DFT results

orthorhombic gadolinium yttrium silver selenide GdYAg2Se4 (Cmm2)
functional: DFT-r2SCAN
electrons per atom (filled shells, Se 4p): 4.8
band centre from the valence band top (filled shells, Se 4p): -2.68 eV

Ti5Sn (P-62m)
functional: DFT-r2SCAN
energy of formation: -0.15 eV/atom

Hf2TaAu (P4/mmm)
functional: DFT-r2SCAN
quadrupole coupling size (Ta): 2179 MHz
highest NQR line (Ta): 467 MHz

Y3RhAu (P21/c)
functional: DFT-r2SCAN
volume: 25.3 Å³/atom